Relaxed structures from a DFT study of one Ar atom in amorphous Na2Si2O5

They can include metastable forms, forms that only their symmetry keeps from distorting, and reference structures, such as a clean host or a free molecule. Many lattices were held, and may come from another functional. Learned potentials proposed many of the starting structures, and made any amorphous part.

A cell of the film with one added Ar (1 Ar, 24 Na, 60 O and 24 Si atoms), relaxed in r2SCAN+rVV10:
109
Lattice="10.5863 -0.2178 0.1913 -0.2059 11.5864 0.1078 0.2022 0.1109 12.012" pbc="T T T"
O 6.278 1.373 0.245
Na 1.036 5.807 0.565
O 4.755 3.453 0.654
O 2.496 0.601 0.781
O 9.835 2.384 0.904
Si 9.056 3.729 1.06
Na 4.055 10.852 1.134
Na 9.889 0.229 1.166
O 7.415 3.559 1.174
Si 4.207 4.945 1.221
O 3.841 8.192 1.299
O 9.077 9.661 1.369
O 2.683 4.8 1.679
Na 2.775 2.509 1.79
O 5.256 5.402 2.309
O 8.611 7.211 2.304
O 9.399 4.585 2.468
O 1.607 7.872 2.706
Si 8.755 8.845 2.667
Si 3.223 8.241 2.819
Na 6.115 3.508 3.099
Na 6.11 7.19 3.103
O 3.222 9.864 3.12
Si 8.994 5.943 3.24
Ar 0.662 0.305 3.259
O 7.383 9.227 3.465
O 4.046 2.815 3.66
O 9.965 8.86 3.81
Na 3.547 5.16 3.926
O 4.001 7.445 3.929
Si 0.528 7.961 3.915
O 10.323 6.303 4.132
O 7.706 5.736 4.212
O 5.388 10.615 4.339
O 3.296 0.357 4.517
Si 3.795 10.498 4.513
Na 10.506 3.662 4.746
Si 6.867 10.082 4.806
Si 3.845 1.847 4.877
O 7.804 11.418 4.934
O 6.916 3.49 5.22
O 1.137 8.259 5.362
O 9.86 1.726 5.553
O 5.207 1.555 5.743
Si 7.62 4.934 5.653
O 3.39 9.6 5.78
O 2.718 2.399 5.93
Si 8.817 0.65 6.046
Na 4.694 7.749 6.134
O 6.803 9.141 6.088
O 1.355 4.607 6.181
Na 1.106 0.616 6.282
Si 6.398 2.418 6.344
O 9.001 4.745 6.34
O 4.029 4.699 6.354
Na 9.732 9.233 6.424
O 6.43 5.727 6.517
Na 0.177 6.349 6.647
Si 2.089 8.96 6.602
Si 2.634 3.859 6.667
O 7.555 1.452 6.903
O 9.136 11.162 7.195
O 1.239 10.103 7.289
Si 5.292 4.891 7.403
Na 10.175 3.131 7.478
O 2.64 7.793 7.527
O 5.924 3.364 7.608
Na 7.331 7.584 7.737
O 9.53 7.619 7.867
Na 7.103 10.618 7.957
O 3.393 0.931 8.274
O 0.768 1.636 8.313
O 2.716 3.504 8.296
Si 2.211 1.997 8.796
O 4.914 5.592 8.75
O 4.848 10.335 8.983
Na 10.383 10.813 9.042
Na 7.634 2.602 9.069
Na 2.64 6.209 9.081
Si 4.247 0.089 9.351
Si 9.791 7.379 9.41
O 0.278 6.263 9.505
Na 1.981 9.07 9.472
O 9.487 3.699 9.561
O 7.017 8.936 9.564
O 5.416 1.095 9.916
Na 4.497 3.544 10.024
O 8.542 6.359 10.015
O 8.063 0.536 10.244
Si 5.674 9.474 10.168
Si 9.605 5.088 10.277
O 10.223 8.652 10.26
O 2.404 2.021 10.435
Na 6.344 6.067 10.463
Na 10.104 1.773 10.597
O 3.017 11.121 10.604
O 6.661 3.734 10.692
O 4.71 8.339 10.765
Si 6.641 0.553 10.925
Na 8.537 9.851 11.173
O 0.475 11.617 11.183
Si 2.157 0.587 11.321
O 2.254 7.631 11.411
O 5.927 10.59 11.405
O 9.713 4.951 11.931
O 4.438 6.066 11.883
Si 3.771 7.574 11.854
Na 0.616 9.321 12.037
Si 6.461 3.149 12.136

A cell of the film with one added Ar (1 Ar, 24 Na, 60 O and 24 Si atoms), relaxed in r2SCAN+rVV10:
109
Lattice="10.5863 -0.2178 0.1913 -0.2059 11.5864 0.1078 0.2022 0.1109 12.012" pbc="T T T"
O 6.24 1.384 0.221
O 4.773 3.474 0.708
O 2.278 0.568 0.799
O 9.899 2.411 0.925
Si 9.085 3.744 1.045
Na 1.039 6.038 0.965
O 7.448 3.533 1.135
Na 3.935 10.816 1.082
Si 4.265 4.975 1.299
O 3.862 8.211 1.32
Na 10.359 0.287 1.471
O 9.206 9.756 1.463
Na 2.806 2.519 1.766
O 2.761 4.865 1.831
O 5.363 5.412 2.349
O 8.692 7.265 2.315
O 9.392 4.617 2.46
O 1.613 7.808 2.715
Si 8.827 8.896 2.714
Si 3.224 8.231 2.829
Na 6.158 3.451 3.049
Na 6.139 7.26 3.084
O 3.137 9.853 3.116
Si 8.998 5.97 3.246
O 7.424 9.232 3.479
O 4.097 2.803 3.625
O 4.031 7.473 3.944
O 10.024 8.881 3.882
Na 3.679 5.17 3.995
Si 0.556 7.936 3.951
O 7.711 5.796 4.22
O 10.331 6.291 4.152
O 5.349 10.592 4.254
O 3.262 0.372 4.449
Si 3.757 10.506 4.476
Si 3.852 1.843 4.836
Na 10.535 3.673 4.757
Si 6.83 10.107 4.774
O 7.735 11.463 4.87
O 6.865 3.53 5.174
O 9.907 1.661 5.392
O 1.194 8.185 5.388
Si 7.592 4.954 5.636
O 5.201 1.544 5.731
O 3.374 9.648 5.776
Si 8.819 0.656 5.947
O 2.701 2.397 5.859
Na 4.715 7.825 6.144
O 6.749 9.199 6.077
Na 1.095 0.575 6.176
Si 6.396 2.437 6.299
O 1.317 4.571 6.294
O 8.963 4.709 6.329
O 4 4.682 6.355
Na 9.727 9.221 6.397
O 6.402 5.744 6.508
Si 2.102 8.966 6.61
Si 2.624 3.811 6.679
Na 0.118 6.314 6.718
O 7.609 1.523 6.824
O 9.113 11.166 7.104
O 1.189 10.078 7.261
Si 5.272 4.891 7.391
Na 10.133 3.086 7.476
O 5.923 3.366 7.578
O 2.706 7.849 7.559
Na 7.275 7.644 7.721
O 9.455 7.643 7.849
Na 7.103 10.685 7.969
O 3.33 0.741 8.241
O 0.74 1.587 8.237
O 2.78 3.353 8.268
Si 2.196 1.867 8.732
O 4.888 5.57 8.747
Na 7.63 2.655 9.037
O 4.847 10.273 9.019
Na 10.322 10.786 8.966
Na 2.646 6.25 9.059
O 0.228 6.308 9.445
Si 9.713 7.405 9.394
Na 1.9 9.04 9.479
Si 3.996 11.582 9.483
O 9.495 3.707 9.579
O 7.083 8.985 9.572
O 5.323 1.066 9.921
Na 4.507 3.473 9.943
O 8.498 6.358 10.013
O 7.987 0.585 10.162
Si 5.73 9.461 10.197
Si 9.595 5.114 10.274
O 10.171 8.664 10.251
O 2.392 1.856 10.366
Na 6.308 6.059 10.471
Na 10.038 1.735 10.626
O 6.617 3.733 10.674
O 3.006 11.022 10.673
O 4.809 8.294 10.805
Si 6.592 0.57 10.9
Ar 1.98 4.456 11.034
O 0.4 11.537 11.116
Na 8.662 10.055 11.245
Si 2.078 0.493 11.289
O 2.293 7.664 11.44
O 5.932 10.601 11.419
O 9.705 4.989 11.93
Si 3.812 7.578 11.876
O 4.47 6.076 11.954
Na 0.598 9.283 12.015
Si 6.454 3.157 12.127

A cell of the film with one added Ar (1 Ar, 24 Na, 60 O and 24 Si atoms), relaxed in r2SCAN+rVV10:
109
Lattice="10.5863 -0.2178 0.1913 -0.2059 11.5864 0.1078 0.2022 0.1109 12.012" pbc="T T T"
O 6.257 1.32 0.271
Na 1.051 5.999 0.545
O 4.762 3.344 0.664
O 2.416 0.901 0.818
Na 9.616 0.207 0.877
O 9.955 2.408 0.958
O 7.464 3.488 1.137
Si 9.095 3.719 1.051
Si 4.129 4.813 1.194
O 3.897 7.961 1.312
O 9.121 9.593 1.285
Na 1.543 2.755 1.523
O 2.595 4.7 1.645
Na 4.327 1.147 1.768
O 5.174 5.353 2.252
O 8.612 7.17 2.284
O 9.407 4.564 2.467
Si 8.791 8.814 2.602
O 1.617 7.753 2.654
Si 3.238 8.155 2.787
Na 6.066 7.188 2.954
Ar 0.544 0.318 3.102
Na 6.231 3.643 3.107
O 3.181 9.769 3.081
Si 8.992 5.922 3.243
O 7.427 9.221 3.395
O 4.248 2.676 3.549
O 10.007 8.836 3.736
Na 3.542 5.107 3.904
O 3.996 7.386 3.937
Si 0.552 7.929 3.869
O 10.309 6.29 4.143
O 7.692 5.67 4.189
O 5.398 10.564 4.249
O 3.338 0.313 4.4
Si 3.803 10.427 4.427
Si 6.872 10.036 4.739
Si 3.925 1.781 4.799
Na 10.475 3.622 4.784
O 7.793 11.378 4.938
O 6.944 3.438 5.232
O 1.166 8.252 5.306
O 9.871 1.658 5.561
Si 7.641 4.889 5.652
O 3.426 9.592 5.75
O 5.227 1.486 5.754
O 2.765 2.384 5.785
O 6.793 9.071 6.002
Si 8.813 0.594 6.056
O 1.39 4.558 6.139
Na 4.705 7.703 6.101
Na 1.141 0.588 6.2
O 4.075 4.66 6.288
O 9.037 4.717 6.313
Si 6.408 2.37 6.353
Na 9.774 9.21 6.413
O 6.467 5.683 6.524
Si 2.684 3.811 6.593
Na 0.241 6.325 6.599
Si 2.115 8.949 6.55
O 7.567 1.412 6.918
O 1.26 10.093 7.232
O 9.098 11.099 7.213
Si 5.304 4.85 7.384
Na 10.203 3.086 7.48
O 2.647 7.777 7.479
O 5.932 3.325 7.605
Na 7.401 7.549 7.67
O 9.599 7.573 7.839
Na 6.986 10.535 7.821
O 0.867 1.582 8.245
O 2.804 3.432 8.203
O 3.504 0.862 8.324
O 4.904 5.568 8.715
Si 2.306 1.945 8.75
Na 10.408 10.795 9.018
Na 7.623 2.514 9.109
Na 2.664 6.255 9.084
O 4.787 10.186 9.084
Si 4.351 0.037 9.429
Si 9.857 7.346 9.384
O 7.086 8.929 9.441
Na 2.054 9.115 9.411
O 0.321 6.212 9.497
O 9.487 3.668 9.553
O 5.646 0.957 9.854
O 8.586 6.345 10
Na 4.42 3.675 10.106
O 10.31 8.613 10.232
Si 5.775 9.379 10.182
Si 9.631 5.061 10.259
O 2.442 2.076 10.388
Na 6.357 6.037 10.427
O 8.266 0.546 10.509
Na 10.252 1.778 10.509
O 6.645 3.706 10.683
O 3.146 11.222 10.749
O 4.996 8.136 10.845
Si 6.767 0.45 10.997
Na 8.566 9.708 11.121
O 0.578 11.637 11.156
O 2.392 7.685 11.28
Si 2.226 0.675 11.353
O 6.108 10.476 11.392
O 4.339 5.883 11.81
Si 3.867 7.476 11.821
O 9.746 4.928 11.917
Na 0.751 9.421 11.983
Si 6.471 3.099 12.119

A cell of the film with one added Ar (1 Ar, 24 Na, 60 O and 24 Si atoms), relaxed in r2SCAN+rVV10:
109
Lattice="10.5863 -0.2178 0.1913 -0.2059 11.5864 0.1078 0.2022 0.1109 12.012" pbc="T T T"
Na 1.041 5.984 0.531
O 4.702 3.289 0.642
O 7.387 3.568 0.93
O 1.91 0.947 0.986
O 9.867 2.412 0.956
Si 9.02 3.736 0.994
Na 10.18 0.157 1.179
Si 4.071 4.761 1.194
O 3.792 7.865 1.345
O 9.161 9.638 1.338
Na 4.084 1.134 1.608
Na 1.361 2.866 1.747
O 2.546 4.683 1.675
O 5.136 5.317 2.221
O 8.599 7.195 2.251
O 9.271 4.556 2.439
Ar 7.511 1.042 2.609
Si 8.76 8.83 2.621
O 1.518 7.734 2.67
Si 3.142 8.104 2.811
Na 6.153 3.534 2.974
Na 5.975 7.176 2.961
O 3.119 9.727 3.059
Si 8.911 5.931 3.215
O 7.364 9.19 3.386
O 4.111 2.671 3.512
O 9.942 8.846 3.792
Na 3.537 5.063 3.913
Si 0.465 7.907 3.897
O 3.901 7.341 3.962
O 10.222 6.265 4.138
O 7.607 5.729 4.162
O 3.258 0.295 4.342
O 5.325 10.515 4.251
Si 3.724 10.406 4.403
Si 3.842 1.759 4.764
Na 10.332 3.575 4.817
Si 6.775 9.938 4.756
O 6.816 3.467 5.122
O 7.726 11.223 5.057
O 1.094 8.196 5.332
O 9.857 1.518 5.431
Si 7.514 4.904 5.594
O 5.184 1.456 5.671
O 3.324 9.598 5.732
O 2.725 2.326 5.823
O 6.646 8.954 5.992
Si 8.768 0.551 6.057
Na 4.604 7.696 6.122
Na 1.089 0.579 6.229
O 1.245 4.445 6.196
Si 6.338 2.388 6.26
O 3.929 4.651 6.284
O 8.89 4.666 6.288
O 6.334 5.685 6.463
Na 9.685 9.242 6.463
Si 2.579 3.752 6.628
Na 0.127 6.264 6.596
Si 2.026 8.952 6.551
O 7.553 1.495 6.816
O 1.153 10.095 7.211
Si 5.188 4.848 7.342
O 9.018 11.146 7.31
Na 10.085 3.024 7.504
O 5.836 3.325 7.514
O 2.591 7.816 7.498
Na 7.272 7.527 7.656
O 9.479 7.547 7.811
Na 6.87 10.582 7.79
O 2.738 3.413 8.248
O 0.804 1.582 8.276
O 3.445 0.888 8.605
O 4.806 5.598 8.662
Si 2.2 1.968 8.872
Na 7.496 2.582 9.011
Na 2.578 6.351 9.091
Na 10.293 10.829 9.107
Si 9.767 7.329 9.35
O 6.845 8.973 9.325
O 0.241 6.195 9.429
Na 1.968 9.286 9.395
O 4.379 10.133 9.494
O 5.977 0.726 9.562
O 9.374 3.649 9.583
Si 4.434 0.159 9.652
O 8.512 6.332 10.002
Na 4.168 3.918 10.174
Si 9.572 5.059 10.245
O 10.2 8.582 10.222
Si 5.654 9.364 10.27
Na 6.277 6.063 10.364
O 8.475 0.38 10.549
O 2.188 2.208 10.51
O 6.416 3.762 10.53
Na 10.213 1.816 10.603
Si 6.945 0.368 10.907
O 1.041 11.316 10.924
O 5.076 8.054 11.011
O 3.867 0.367 11.158
O 2.391 7.684 11.222
Na 8.483 9.62 11.213
O 6.187 10.446 11.427
Si 2.271 0.778 11.453
O 4.228 5.805 11.791
Si 3.828 7.418 11.838
O 9.767 4.945 11.897
Na 0.722 9.286 11.949
O 6.472 1.468 12.025
Si 6.382 3.116 11.956

A cell of the film (24 Na, 60 O and 24 Si atoms), relaxed in r2SCAN+rVV10:
108
Lattice="10.5863 -0.2178 0.1913 -0.2059 11.5864 0.1078 0.2022 0.1109 12.012" pbc="T T T"
O 6.283 1.353 0.268
Na 1.069 6.028 0.556
O 4.763 3.354 0.676
O 2.134 0.839 0.901
O 9.965 2.412 1.072
O 7.469 3.514 1.141
Si 9.103 3.727 1.106
Si 4.153 4.841 1.206
O 3.875 7.971 1.335
O 9.202 9.693 1.402
Na 10.252 0.204 1.451
Na 1.584 2.844 1.547
Na 4.2 1.131 1.702
O 2.619 4.756 1.66
O 5.205 5.348 2.274
O 8.666 7.225 2.299
O 9.379 4.596 2.512
O 1.589 7.755 2.684
Si 8.814 8.861 2.668
Si 3.211 8.159 2.806
Na 6.054 7.223 2.936
Na 6.177 3.547 3.067
O 3.132 9.773 3.096
Si 8.981 5.967 3.27
O 7.416 9.21 3.431
O 4.152 2.663 3.523
O 10.014 8.877 3.829
Na 3.573 5.116 3.922
Si 0.545 7.937 3.919
O 3.985 7.398 3.951
O 7.669 5.764 4.208
O 10.29 6.307 4.191
O 5.354 10.564 4.235
O 3.277 0.313 4.413
Si 3.76 10.434 4.437
Si 6.835 10.069 4.739
Si 3.873 1.783 4.796
Na 10.458 3.669 4.786
O 7.742 11.428 4.858
O 6.872 3.502 5.181
O 9.906 1.633 5.395
O 1.176 8.217 5.356
Si 7.585 4.935 5.639
O 5.21 1.508 5.716
O 2.738 2.379 5.813
O 3.4 9.608 5.768
Si 8.819 0.62 5.943
O 6.767 9.154 6.038
Na 4.71 7.75 6.107
Na 1.109 0.57 6.195
O 1.331 4.532 6.22
Si 6.395 2.404 6.3
O 4.019 4.656 6.324
O 8.968 4.705 6.315
Na 9.749 9.192 6.424
O 6.41 5.718 6.524
Si 2.639 3.791 6.643
Na 0.176 6.309 6.65
Si 2.111 8.945 6.586
O 7.606 1.483 6.821
O 9.111 11.137 7.11
O 1.229 10.073 7.262
Si 5.27 4.857 7.389
Na 10.144 3.073 7.483
O 2.676 7.793 7.52
O 5.923 3.333 7.576
Na 7.344 7.633 7.685
O 9.539 7.577 7.885
Na 7.039 10.657 7.888
O 0.771 1.591 8.259
O 2.771 3.388 8.25
O 3.362 0.796 8.388
O 4.882 5.541 8.74
Si 2.203 1.925 8.797
Na 10.346 10.798 8.979
Na 7.621 2.602 9.061
Na 2.658 6.254 9.109
O 4.731 10.205 9.169
Si 9.8 7.363 9.434
Na 1.994 9.094 9.422
Si 4.232 0.021 9.511
O 0.3 6.247 9.533
O 7.093 9.01 9.46
O 9.496 3.681 9.586
O 5.451 1.024 9.944
Na 4.448 3.587 10.06
O 8.566 6.338 10.067
Si 5.787 9.423 10.226
O 8.104 0.616 10.26
Si 9.636 5.069 10.302
O 10.255 8.635 10.272
O 2.327 2.043 10.444
Na 6.337 6.054 10.437
Na 10.093 1.741 10.613
O 6.641 3.729 10.684
O 3.038 11.201 10.849
O 5.043 8.161 10.899
Si 6.691 0.515 10.954
Na 8.681 9.994 11.216
O 0.436 11.599 11.153
O 2.416 7.694 11.275
Si 2.073 0.642 11.384
O 6.093 10.54 11.421
O 4.371 5.908 11.829
Si 3.886 7.495 11.835
O 9.785 4.91 11.958
Na 0.73 9.368 12
Si 6.481 3.126 12.121

A cell of the film with one added Ar (1 Ar, 24 Na, 60 O and 24 Si atoms), relaxed in r2SCAN+rVV10:
109
Lattice="11.727 -0.1606 0.0429 -0.1636 11.0935 -0.3904 0.0427 -0.3998 11.1736" pbc="T T T"
Si 6.025 8.599 -0.18
O 5.547 1.475 -0.02
O 4.486 8.363 0.194
O 6.3 5.568 0.526
Na 0.065 10.58 0.472
Na 0.747 7.031 0.707
Na 9.588 7.577 0.98
O 6.986 8.491 1.15
Na 10.867 2.727 1.278
O 1.03 1.631 1.372
Na 7.78 3.846 1.421
Na 2.061 4.562 1.414
Si 3.707 8.084 1.602
O 3.613 1.383 1.689
Si 5.25 1.667 1.661
O 2.823 6.781 1.667
O 11.61 4.874 1.806
O 5.576 3.202 1.917
O 11.388 8.603 1.925
O 2.916 9.485 1.921
Na 4.854 5.386 2.089
O 6.097 0.61 2.464
Si 2.184 1.64 2.462
O 4.899 8.026 2.742
Si 6.512 8.297 2.741
O 9.449 6.162 2.794
Na 8.19 0.211 2.992
O 9.104 2.302 3.001
Si 10.935 5.447 3.103
O 2.278 3.057 3.267
O 6.968 6.799 3.278
Si 2.416 10.041 3.348
O 1.968 0.413 3.536
Si 11.565 8.321 3.485
O 7.055 9.463 3.647
O 0.059 6.827 3.753
Si 8.268 6.078 3.946
O 7.906 4.451 3.974
O 4.063 4.888 4.043
O 1.358 8.999 3.992
Si 9.157 3.349 4.171
Na 5.913 3.39 4.175
O 10.505 4.306 4.245
Na 2.345 6.599 4.391
Na 5.676 0.119 4.516
Si 3.224 3.613 4.536
O 10.567 8.941 4.544
O 3.557 10.169 4.502
Ar 11.242 1.062 4.847
Na 5.287 6.434 5.015
O 4.097 2.414 5.137
Na 8.528 9.002 5.218
O 8.604 6.626 5.384
O 2.115 4.285 5.56
O 8.973 2.8 5.721
Na 0.397 10.196 5.785
O 3.941 7.914 5.924
Si 3.874 9.476 5.96
Na 10.649 7.395 6.281
O 5.251 10.343 6.319
O 7.635 0.633 6.534
Na 9.937 4.882 6.7
O 0.365 5.907 6.752
Si 8.139 2.137 6.949
Si 1.229 4.605 6.858
O 5.608 5.452 7
O 2.774 10.128 7.029
Na 3.911 1.376 7.057
O 6.788 3.014 7.106
O 0.329 3.235 7.135
Si 6.693 10.58 7.062
Na 7.318 6.998 7.329
O 7.566 9.295 7.271
O 11.408 8.99 7.703
Na 3.825 6.633 7.787
O 0.185 0.619 7.872
Si 5.904 4.169 7.854
O 2.283 4.755 8.17
O 9.341 6.657 8.168
Si 0.578 2.128 8.284
O 9.067 2.067 8.279
O 4.548 3.357 8.393
Na 0.727 7.268 8.539
O 2.203 2.175 8.607
Si 11.564 10.273 8.627
Na 9.265 8.777 8.669
Si 2.682 9.697 8.656
O 6.48 0.298 8.849
O 2.743 8.162 8.896
Si 3.03 3.578 9.033
O 10.046 4.365 9.007
O 6.768 4.543 9.196
O 1.355 10.44 9.316
O 3.906 10.602 9.328
Si 9.846 2.863 9.546
Si 9.857 5.934 9.49
O 11.413 2.312 9.633
O 10.43 10.462 9.738
O 6.544 7.134 9.855
Si 5.586 -0.166 10.139
Na 8.583 0.428 10.297
O 11.066 6.612 10.265
Si 7.053 5.634 10.392
O 6.273 9.679 10.35
O 3.097 3.651 10.599
O 8.645 5.812 10.627
Na 2.534 1.223 10.794
O 9.111 2.544 10.903
Na 5.337 3.351 10.854

A cell of the film with one added Ar (1 Ar, 24 Na, 60 O and 24 Si atoms), relaxed in r2SCAN+rVV10:
109
Lattice="11.727 -0.1606 0.0429 -0.1636 11.0935 -0.3904 0.0427 -0.3998 11.1736" pbc="T T T"
Si 5.871 8.527 -0.137
O 5.561 1.437 0.042
O 4.339 8.29 0.266
Na 0.195 10.513 0.292
O 6.473 5.477 0.573
Na 0.79 6.938 0.605
Na 9.667 7.498 0.924
Ar 9.095 10.408 0.924
O 6.832 8.394 1.183
Na 10.883 2.659 1.329
O 1.066 1.574 1.361
Na 7.789 3.741 1.505
Na 2.11 4.529 1.51
Si 5.258 1.655 1.725
Si 3.604 8.033 1.698
O 3.632 1.283 1.799
O 11.631 4.849 1.818
O 2.723 6.734 1.772
O 11.497 8.536 1.788
O 5.512 3.211 1.935
O 2.848 9.457 2
Na 4.905 5.391 2.122
O 6.188 0.689 2.549
Si 2.17 1.578 2.502
O 9.396 6.06 2.715
O 4.812 7.928 2.817
Si 6.425 8.228 2.787
O 9.226 2.225 3.107
Si 10.911 5.435 3.083
O 2.26 2.996 3.31
O 6.919 6.724 3.318
Si 11.509 8.348 3.367
Si 2.325 10.022 3.412
Na 8.14 0.257 3.468
O 1.842 0.392 3.612
O -0.069 6.873 3.746
O 6.936 9.398 3.7
Si 8.261 6.016 3.921
O 7.952 4.376 4.02
O 1.237 9.005 4.041
O 4.009 4.839 4.09
Si 9.237 3.308 4.239
Na 5.969 3.391 4.174
O 10.548 4.316 4.274
O 10.407 9.06 4.262
Na 5.483 0.234 4.525
Si 3.294 3.479 4.538
Na 2.213 6.654 4.548
O 3.49 10.139 4.53
O 4.242 2.255 4.968
Na 5.189 6.429 5.048
Na 8.462 8.897 5.19
O 8.686 6.602 5.318
Na 0.034 10.569 5.454
O 9.086 2.749 5.791
O 2.318 3.862 5.806
O 3.939 7.938 6.017
Si 3.869 9.5 5.994
Na 10.799 7.423 6.059
O 5.25 10.384 6.297
O 0.729 5.99 6.488
O 7.673 0.62 6.585
Na 10.181 4.854 6.656
Si 1.411 4.628 6.878
Na 3.796 1.442 6.991
Si 8.173 2.128 6.992
O 5.643 5.455 7.009
O 2.807 10.208 7.048
O 6.828 3.025 7.088
Si 6.68 10.558 7.069
O 7.521 9.243 7.24
O 0.282 3.465 7.259
Na 7.433 6.912 7.258
O 11.435 9.139 7.43
O 0.191 0.791 7.738
Si 5.934 4.164 7.855
Na 3.967 6.746 7.962
O 9.565 6.677 7.992
Si 0.562 2.259 8.301
O 2.362 4.853 8.25
O 9.043 2.058 8.358
O 4.571 3.352 8.381
Na 0.721 7.375 8.374
Si 11.557 10.381 8.419
Na 9.322 8.803 8.492
O 2.183 2.276 8.63
Si 2.654 9.777 8.65
O 6.476 0.229 8.893
O 2.699 8.248 8.93
O 9.964 4.381 9.019
Si 3.083 3.627 9.073
O 6.791 4.52 9.206
O 1.294 10.531 9.215
Si 9.902 5.985 9.389
O 3.844 10.685 9.377
O 10.392 10.524 9.493
Si 9.824 2.888 9.599
O 11.397 2.352 9.67
O 6.321 7.045 9.888
Si 5.549 -0.189 10.181
Na 8.569 0.466 10.241
O 11.133 6.598 10.177
Si 7.056 5.633 10.391
O 8.62 6.06 10.443
O 6.127 9.596 10.385
O 3.181 3.67 10.639
Na 2.56 1.262 10.805
Na 5.423 3.305 10.877
O 9.114 2.569 10.967

A cell of the film with one added Ar (1 Ar, 24 Na, 60 O and 24 Si atoms), relaxed in r2SCAN+rVV10:
109
Lattice="11.727 -0.1606 0.0429 -0.1636 11.0935 -0.3904 0.0427 -0.3998 11.1736" pbc="T T T"
Si 5.932 8.501 -0.269
O 5.553 1.324 0.073
O 4.403 8.435 0.216
Na 10.513 1.588 0.362
O 6.269 5.387 0.39
Na 0.272 10.337 0.433
Na 0.647 7.155 0.837
Na 9.442 7.626 0.966
O 6.926 8.293 1.028
O 1.034 1.539 1.349
Na 7.776 3.795 1.381
Na 2.327 4.671 1.459
Si 3.669 8.157 1.64
Si 5.288 1.601 1.727
O 2.775 6.869 1.727
O 3.642 1.28 1.798
O 5.565 3.147 1.934
Na 4.971 5.327 2.042
O 11.268 8.607 2.016
O 2.832 9.532 1.985
O 0.107 5.208 2.101
Si 2.187 1.563 2.461
O 6.168 0.627 2.6
Si 6.528 8.167 2.631
Na 11.62 2.883 2.741
O 4.895 8.124 2.749
O 9.386 6.112 2.768
O 9.392 2.256 2.931
Na 8.308 0.15 2.973
O 2.151 3.02 3.211
O 6.848 6.621 3.161
Si 10.886 5.573 3.271
Si 2.317 10.066 3.419
O 7.233 9.276 3.489
O 1.828 0.428 3.601
Si 11.413 8.455 3.596
O 7.878 4.307 3.868
O 3.918 4.892 3.888
Si 8.163 5.959 3.877
Si 9.171 3.277 4.114
O 11.516 6.836 4.089
O 1.249 9.04 4.059
Na 5.619 10.782 4.054
Na 5.814 3.262 4.252
O 10.453 4.325 4.311
Na 2.226 6.638 4.287
Si 3.07 3.673 4.483
O 3.474 10.203 4.547
O 10.449 9.214 4.587
Na 5.164 6.402 4.934
O 3.882 2.505 5.183
O 8.464 6.53 5.313
Na 8.446 8.904 5.267
O 1.916 4.428 5.403
O 8.975 2.605 5.581
Na 0.281 10.337 5.801
O 3.833 7.876 5.86
Si 3.825 9.435 5.97
Na 10.627 7.427 6.325
O 5.248 10.235 6.264
O 7.584 0.565 6.518
Na 9.853 4.902 6.714
Si 8.076 2.09 6.831
O 6.746 3.018 6.827
Si 1.208 4.591 6.848
O 5.51 5.398 6.881
O 0.297 5.864 6.913
Na 3.87 1.284 6.976
O 0.375 3.171 7.092
O 2.8 10.097 7.087
Si 6.649 10.537 7.079
Na 7.223 6.968 7.311
O 7.504 9.242 7.285
Si 5.865 4.099 7.691
Na 3.794 6.584 7.746
O 11.408 8.985 7.73
O 0.212 0.576 7.919
O 2.402 4.648 8.04
O 9.277 6.763 8.107
O 8.963 2.22 8.151
O 4.582 3.192 8.243
Si 0.533 2.105 8.295
Na 0.678 7.295 8.599
Si -0.109 10.393 8.642
O 2.143 2.15 8.699
Si 2.727 9.629 8.7
O 6.366 0.288 8.806
Na 9.161 8.938 8.798
O 2.748 8.086 8.906
Si 3.12 3.49 8.97
O 6.77 4.481 9.011
O 9.999 4.463 8.999
Si 9.757 6.049 9.447
O 1.415 10.377 9.358
O 3.934 10.505 9.408
O 11.223 2.272 9.535
Si 9.685 2.936 9.462
O 6.278 6.989 9.755
O 10.592 10.434 9.883
Si 5.638 -0.246 10.156
Si 6.953 5.543 10.26
O 10.886 6.801 10.292
O 6.301 9.551 10.271
O 3.347 3.58 10.524
Ar 0.758 4.672 10.502
O 8.506 5.904 10.524
Na 5.541 3.106 10.725
Na 2.668 1.157 10.796
O 8.969 2.661 10.824
